First-principles data

According to DFT-r2SCAN, Li3VS4 [I-42m] has an optical permittivity ε_opt of 4.62, a min ω_opt(Γ) of 90 cm⁻¹, a wavenumber of the highest vibrational mode at the Brillouin zone center with TO–LO splitting of 515 cm⁻¹ and a mean wavenumber of the polar vibrational modes of 283 cm⁻¹. At the DFT-r2SCAN level, K2Be2TeS4 [Cmcm] shows an optical permittivity ε_opt of 5.20.